First-principles data

Ga2AlTe3 (C2/m), -1.2% uniaxial strain along [010] by PET-OMat-S+D3(BJ) (machine-learned potential) → energy relative to the unstrained cell 0.887 meV/atom, uniaxial stress, positive in tension -0.785 GPa
Ni3Zn (No. 221) by GGA-PBEsol → net magnetic moment 0.3 μB/atom
Y2ZrP3 (I4/mmm) by N12 → formation energy -1.5 eV/atom
hcp Al (P63/mmc), +1.6% uniaxial strain along [0001], other dimensions held by r²SCAN → lowest optical phonon at the zone centre (negative if imaginary) 153.0 cm⁻¹
MgY2GeO6 (No. 148) by GGA-PBEsol → bulk modulus 137 GPa
Cd2La3In (P4/mmm) by GGA-PBEsol → calculated band gap 0.0 eV
PdP2S6 (Pmna) by GGA-PBEsol → hole mass (harmonic mean over directions) 0.743 m_e, highest zone-centre vibration of the computed cell 608.5 cm⁻¹
Ta9Sn2Pb (C2/m), -1.2% biaxial strain in the (100) plane by GGA-PBEsol → lattice constant a 9.880 Å, lattice constant b 6.127 Å, lattice constant c 7.314 Å, density 15.73 g/cm³, mean distance to the nearest neighbour 2.866 Å, shortest distance from Pb to its first shell of neighbours 2.906 Å
ordered InAs0.25Sb0.75 (No. 121) by CAM-B3LYP+SOC → calculated band gap 2.0 eV
In2Ga4AlN7 (No. 44) by GFN1-xTB (tight binding) (remark: without LO-TO splitting) → highest zone-center phonon frequency 518 cm-1
Sc2GaN3 (No. 139), at 3 gigapascals by HSE06 → change in volume -1.345 %
Ta3Ir2In3 (No. 189) by LDA → density of states within about 0.2 eV of the Fermi level 0.532 states/eV per atom
ScHf3Nb2 (P-62m) by GGA-PBEsol → formation energy 0.1 eV/atom
bismuth oxytelluride (No. 139), biaxial ε_∥ = +0.8%, (001) plane by r²SCAN → energy relative to the unstrained cell 1.440 meV/atom, mean in-plane stress, positive in tension 1.403 GPa
AgCu2Sn (No. 119) by r²SCAN → phonon-limited resistivity at 300 K 8 μΩ cm
vacancy-ordered double perovskite rubidium hexabromoplatinate by GGA-PBEsol → density 5.040 g/cm³, mean distance to the nearest neighbour 2.739 Å, lattice constant a 10.37 Å, mean distance from the Br site to its first shell of neighbours 2.474 Å; vs measured: a = 10.41 Å (K2PtCl6 type, cubic, X-ray powder diffraction)